1. Cs2KMg2H7 in I4/mmm: r2SCAN distance to the next valence band 0.14 eV
2. AgGa4 in Imma: r2SCAN colour CIELAB (L*) 93, colour CIELAB (a*) 0.00, colour CIELAB (b*) 0.00, colour CIELAB (C*) 0.00
3. Hf3GeC2 in P63/mmc: r2SCAN states at Fermi level with spin-orbit coupling 0.25 per eV per atom
4. Ni7InSb2 in I4/mmm: r2SCAN electrons per atom (filled shells, Sb 5s) 1.6, band centre from the Fermi level (filled shells, Sb 5s) -10.40 eV, electrons per atom (filled shells, Sb 5p) 3.6, band centre from the Fermi level (filled shells, Sb 5p) -4.25 eV
5. CrZnAl2 in I-4m2: r2SCAN interband ε2 (3 eV) 17, interband ε2 (5 eV) 11
6. Sr2ScGeS5 in Cmc21: r2SCAN states at the Fermi level per eV per atom of its element (Sr 4d) 0.018, states at the Fermi level per eV per atom of its element (Sc 3d) 0.14, states at the Fermi level per eV per atom of its element (Ge 4s) 0.13, states at the Fermi level per eV per atom of its element (Ge 4p) 0.045, states at the Fermi level per eV per atom of its element (S 3p) 0.031
7. Sr2RhSi in R3m: r2SCAN+rVV10 mean Bader charge (Sr) 0.91 e, mean Bader charge (Rh) -1.58 e, mean Bader charge (Si) -0.25 e
8. KNiUS3 in Cmcm: r2SCAN quadrupole coupling size (Ni) 18.9 MHz, highest NQR line (Ni) 9.98 MHz